First-principles data

Crystal & Symmetry & Case & Functional & Share of the heat-carrying phonons' scattering that is by four-phonon collisions at 300 K by the Boltzmann equation in a learned potential [%] & Free path beyond which half of the heat is carried at 300 K by the Boltzmann equation in a learned potential [nm] \\
\hline
Cs₂RbSbO₃ & P2₁3 & temperature: 300 & Boltzmann equation in PET-MAD, on a structure that the potential relaxed and DFT didn't & 14 & 17.7 \\
lithium copper vanadium sulfide (LiCu₂VS₄) & Fmm2 & temperature: 300 & Boltzmann equation in PET-MAD, on a structure that the potential relaxed and DFT didn't & 13 & 53.2 \\